Compound, System, Functional, ⁶⁷Zn quadrupolar coupling constant CQ [MHz], Voronoi atomic spin population ρ [electrons]
zinc(II) oxide, "lead dopant on a zinc site, charge +1, spin 1/2, about C3v symmetry, nucleus: Zn with 4 O at 1.95 to 2.00 Å, 3.32 Å from the atom with the most spin, mean of 3 alike", r2SCAN on HSE06 geometries, 9.97, 0.001